{"compound": "Al₄Co₂Mn", "space_group": "R-3m", "method": "r2SCAN", "largest site-resolved magnetic moment [μB]": 3.17, "saturation magnetisation μ_0M_s [T]": 0.00, "abs((N_↑ − N_↓)/(N_↑ + N_↓)) at EF [%]": 0.00, "magnetic energy difference ΔE = E_other − EFM (lowest-energy other order) [meV per magnetic atom]": -15}